Crystal, Symmetry, Theory, Remark, Result
Cs2HgO2, I4/mmm, r²SCAN+rVV10, -, elastic tensor component C11 33.2 GPa; elastic tensor component C12 21.5 GPa; elastic tensor component C13 24.4 GPa; elastic tensor component C33 60.8 GPa; elastic tensor component C44 8.1 GPa; elastic tensor component C66 19.5 GPa
Cu2Au4AlSb, R-3m, r²SCAN, elastically unstable, elastic tensor component C11 179 GPa; elastic tensor component C12 103 GPa; elastic tensor component C13 90.5 GPa; elastic tensor component C33 106 GPa; elastic tensor component C44 11.7 GPa; elastic tensor component C14 -22.8 GPa
Ba3Y2O5Cl2, I4/mmm, r²SCAN, -, elastic tensor component C11 136 GPa; elastic tensor component C12 72.9 GPa; elastic tensor component C13 37.0 GPa; elastic tensor component C33 99.5 GPa; elastic tensor component C44 25.0 GPa; elastic tensor component C66 58.7 GPa
CaIn15Sn4, P4/mmm, r²SCAN, -, elastic tensor component C11 43.1 GPa; elastic tensor component C12 40.1 GPa; elastic tensor component C13 39.3 GPa; elastic tensor component C33 40.9 GPa; elastic tensor component C44 7.3 GPa; elastic tensor component C66 6.7 GPa
La3Ga2Si2, C2/m, r²SCAN, -, elastic tensor component C46 8.1 GPa
Sr12Ti8O27, P-1, r²SCAN+U, -, elastic tensor component C24 -0.1 GPa; elastic tensor component C25 0.6 GPa; elastic tensor component C26 0.2 GPa; elastic tensor component C34 0.4 GPa; elastic tensor component C35 0.4 GPa; elastic tensor component C36 0.3 GPa
C30H28CuN8O6S2, P-1, r²SCAN+rVV10, -, elastic tensor component C11 22.5 GPa; elastic tensor component C12 11.5 GPa; elastic tensor component C13 9.5 GPa; elastic tensor component C22 16.8 GPa; elastic tensor component C23 11.0 GPa; elastic tensor component C33 15.1 GPa
Zr5CuIn4, P4/mmm, r²SCAN, -, elastic tensor component C11 167 GPa; elastic tensor component C12 60.3 GPa; elastic tensor component C13 82.5 GPa; elastic tensor component C33 151 GPa; elastic tensor component C44 70.4 GPa; elastic tensor component C66 38.3 GPa
Pd6SnTeS, I4mm, r²SCAN, -, elastic tensor component C11 158 GPa; elastic tensor component C12 102 GPa; elastic tensor component C13 95.9 GPa; elastic tensor component C33 150 GPa; elastic tensor component C44 32.3 GPa; elastic tensor component C66 41.0 GPa
LaMg3Sn2, C2/m, r²SCAN, -, elastic tensor component C11 66.4 GPa; elastic tensor component C12 36.2 GPa; elastic tensor component C13 37.3 GPa; elastic tensor component C22 95.2 GPa; elastic tensor component C23 34.6 GPa; elastic tensor component C33 76.1 GPa
OsSi2, C2/m, r²SCAN, -, elastic tensor component C46 20.5 GPa
DyMn2O5, Pbam, r²SCAN+U, -, elastic tensor component C44 102 GPa; elastic tensor component C55 87.9 GPa; elastic tensor component C66 82.3 GPa
Lu(SeO3)F, P2_1/c, r²SCAN, -, elastic tensor component C11 233 GPa; elastic tensor component C12 37.7 GPa; elastic tensor component C13 33.1 GPa; elastic tensor component C22 122 GPa; elastic tensor component C23 36.9 GPa; elastic tensor component C33 143 GPa
Sr3Al2Sb4, C2/c, r²SCAN+rVV10, -, elastic tensor component C46 -0.5 GPa
Y6GaTe3Se2, C2/m, r²SCAN+rVV10, -, elastic tensor component C11 122 GPa; elastic tensor component C12 34.8 GPa; elastic tensor component C13 50.5 GPa; elastic tensor component C22 121 GPa; elastic tensor component C23 50.4 GPa; elastic tensor component C33 110 GPa
Tutton salt Cs2Mg(SO4)2·6H2O, -, r²SCAN, -, elastic tensor component C46 -0.3 GPa
CdThMo3O12, P6_3/m, r²SCAN, -, elastic tensor component C11 67.4 GPa; elastic tensor component C12 1.7 GPa; elastic tensor component C13 29.1 GPa; elastic tensor component C33 109 GPa; elastic tensor component C44 27.3 GPa
YMo6Se4S4, P1, r²SCAN, -, elastic tensor component C24 15.2 GPa; elastic tensor component C25 -10.3 GPa; elastic tensor component C26 -7.8 GPa; elastic tensor component C34 17.5 GPa; elastic tensor component C35 -17.1 GPa; elastic tensor component C36 -8.3 GPa
YbZnPb, P6_3mc, r²SCAN, -, elastic tensor component C11 99.3 GPa; elastic tensor component C12 45.2 GPa; elastic tensor component C13 28.4 GPa; elastic tensor component C33 73.2 GPa; elastic tensor component C44 45.1 GPa
Ti4BC2, Cmcm, r²SCAN, -, elastic tensor component C11 385 GPa; elastic tensor component C12 150 GPa; elastic tensor component C13 104 GPa; elastic tensor component C22 353 GPa; elastic tensor component C23 133 GPa; elastic tensor component C33 363 GPa
orthorhombic TeF6, -, r²SCAN+rVV10, -, elastic tensor component C11 29.3 GPa; elastic tensor component C12 5.0 GPa; elastic tensor component C13 5.6 GPa; elastic tensor component C22 30.3 GPa; elastic tensor component C23 7.0 GPa; elastic tensor component C33 29.2 GPa
BaAg3Al5, Cmcm, r²SCAN, -, elastic tensor component C11 112 GPa; elastic tensor component C12 53.5 GPa; elastic tensor component C13 41.7 GPa; elastic tensor component C22 132 GPa; elastic tensor component C23 50.9 GPa; elastic tensor component C33 112 GPa
Ba2Sr2Y2Cu6O13, Fmm2, r²SCAN, -, elastic tensor component C11 251 GPa; elastic tensor component C12 110 GPa; elastic tensor component C13 57.9 GPa; elastic tensor component C22 234 GPa; elastic tensor component C23 54.3 GPa; elastic tensor component C33 147 GPa
Hf2Zr2Pd, C2/m, r²SCAN, -, elastic tensor component C11 161 GPa; elastic tensor component C12 90.1 GPa; elastic tensor component C13 81.7 GPa; elastic tensor component C22 189 GPa; elastic tensor component C23 92.9 GPa; elastic tensor component C33 179 GPa